DFT results

- initially bare InP(110), after adsorbing 12.2 F per nm², 1.47 nm² cell: r²SCAN+rVV10 (remark: a rebuilt layer, which a real surface needn't reach) mean Bader charge (added F bonded to 1 P) -0.82 e, mean F-P bond length (added F bonded to 1 P) 1.574 Å